| Compound | Symmetry | Case | Method | Result |
|---|---|---|---|---|
| Ga<sub>2</sub>In | I4/mmm | +2% biaxial strain in the (001) plane | DFT-HSE06 | computed VBM–CBM gap 0.00 eV |
| U3O8 | Cmmm | +2.25% biaxial strain in the (010) plane, other dimensions held | MS1 | maximum spin magnetic moment on a single atom 0.994 μ_B; elastic strain energy 15.54 meV per atom; mean biaxial stress (tension positive) 7.801 GPa |
| Ge<sub>6</sub>Se<sub>5</sub>Te | C2/m | - | DFT-r2SCAN | minimum distance from Ge to its nearest neighbors 2.564 Å; first-shell Ge bond distance (max.) 3.247 Å |
| ScCu3O6 | Cmmm | -1.5% uniaxial strain along [010] | v2-sregTM | near-Fermi-level density of states (DOS, window half-width ≈ 0.2 eV) 0.665 states/eV per atom |